cyclic adsorbate cyclo[CH2CH2CHCHCH] on a Ru(0001) slab by rev-vdW-DF2 => Bader charge on the adsorbate (net) -0.31 e, ΔΦ upon adsorption (1 adsorbate per 1.02 nm²) -0.88 eV, highest unscaled harmonic adsorbate frequency ω_max 3036 1/cm
RhCl(PF3)2 adsorbed on Rh(111) precovered with 10.2 Si per nm², 1.57 nm² cell by rev-vdW-DF2 (remark: an adsorbed state may be short-lived; it may split as it lands) => Bader charge on the adsorbate (net) -1.09 e, change in work function due to adsorption -0.03 eV, highest unscaled harmonic adsorbate frequency ω_max 845 1/cm
SiMe3(NHSiMe3) adsorbed on bare CoSi2(111), ending in a Si-Co-Si trilayer, 0.91 intact molecules per nm² by r²SCAN+rVV10 => Bader charge on the adsorbate (net, positive for electron loss) -0.04 e, adsorbate-induced work function change -0.15 eV
SiCl2SiCl3 on Si-precovered (8.8 nm⁻²), Si-terminated C54-TiSi2(111), 1.36 nm² of surface per periodic cell by rev-vdW-DF2 => Bader charge on the adsorbate (net) -0.13 e, change in work function due to adsorption 0.06 eV, highest unscaled harmonic adsorbate frequency ω_max 577 1/cm
CH3F adsorbate on non-crystalline Al2O3 with an areal density of 7.2 OH groups per nm², 0.90 intact molecules per nm² by r²SCAN+rVV10 (remark: one small patch, and a learned potential made the glass; the surface is metastable, as it has a lower form) => Bader charge on the adsorbate (net, positive for electron loss) -0.02 e, ΔE_vac on adsorption -0.52 eV
cyclic adsorbate cyclo[CH2CH2CH2CH2CH2CH] on an Ir(211) slab by rev-vdW-DF2 => Bader charge on the adsorbate (net) -0.07 e, ΔΦ upon adsorption (1 adsorbate per 1.09 nm²) -0.68 eV, highest unscaled harmonic adsorbate frequency ω_max 2971 1/cm
HCl on As-dimer-terminated GaAs(100)-(2×2) with an H coverage of one per dimer, 0.78 intact molecules per nm² by r²SCAN+rVV10 => Bader charge on the adsorbate (net, positive for electron loss) -0.07 e, ΔE_vac on adsorption 0.11 eV
adsorbed NH2 on the NH-terminated TiN(111) surface, with NH groups occupying all of the next N positions, 1.08 intact molecules per nm² by r²SCAN+rVV10 (remark: an idealized termination; at best metastable, as a reacted form is lower in r2SCAN+rVV10; a bond of the surface opens) => Bader charge on the adsorbate (net, positive for electron loss) -0.57 e, adsorbate-induced work function change -0.15 eV, adsorbate magnetic moment, Hirshfeld spin analysis, magnitude 0.00 Bohr magnetons
BuNH2 adsorbed on amorphous SiO2 with 4.1 F per nm², 0.69 intact molecules per nm² by r²SCAN+rVV10 (remark: distant slab atoms move, so it may depend on the cell's size; one small patch, and a learned potential made the glass; the surface is metastable, as it has a lower form) => Bader charge on the adsorbate (net, positive for electron loss) 0.09 e, ΔE_vac on adsorption -0.55 eV
SiH2(NEt2)2 adsorbed on Si(110), with one H on each top Si atom, 0.60 intact molecules per nm² by r²SCAN+rVV10 => Bader charge on the adsorbate (net, positive for electron loss) -0.01 e, ΔE_vac on adsorption -0.16 eV
SiN(CH3)2 adsorbed on the Si/Ti-terminated Ti5Si3(0001) surface by rev-vdW-DF2 (remark: the program warned about an electronic state) => Bader charge on the adsorbate (net) -0.64 e, ΔΦ upon adsorption (1 adsorbate per 1.44 nm²) -0.41 eV, highest unscaled harmonic adsorbate frequency ω_max 3027 1/cm
Mo(C6H6)(CO)3 adsorbed on Mo(110) precovered with 11.4 O per nm², 1.75 nm² cell by rev-vdW-DF2 (remark: the layer rearranges into a higher form than its reference, and a lower one may exist; the layer has a lower arrangement that the search missed) => Bader charge on the adsorbate (net) -1.69 e, change in work function due to adsorption -1.28 eV, highest unscaled harmonic adsorbate frequency ω_max 3120 1/cm
RhCp(CO) adsorbed on Al/Rh-terminated RhAl(110) by rev-vdW-DF2 => Bader charge on the adsorbate (net) -0.85 e, ΔΦ upon adsorption (1 adsorbate per 1.01 nm²) -0.65 eV, highest unscaled harmonic adsorbate frequency ω_max 3159 1/cm
adsorbed NbI on Si-terminated NbSi2(10-12) by rev-vdW-DF2 => Bader charge on the adsorbate (net) 0.49 e, ΔΦ upon adsorption (1 adsorbate per 1.53 nm²) 0.10 eV, highest unscaled harmonic adsorbate frequency ω_max 265 1/cm
CH3CH(CH3)NCHCHNC(CH)CH3 adsorbed on Al/Co-terminated CoAl(110) by rev-vdW-DF2 => Bader charge on the adsorbate (net) -1.96 e, ΔΦ upon adsorption (1 adsorbate per 1.6 nm²) -0.74 eV, highest unscaled harmonic adsorbate frequency ω_max 3032 1/cm
AlMe3 adsorbed on 4H-SiC(0001), with one OH on each top Si atom, 1.02 intact molecules per nm² by r²SCAN+rVV10 (remark: an idealized termination) => Bader charge on the adsorbate (net, positive for electron loss) 0.06 e, ΔE_vac on adsorption 0.72 eV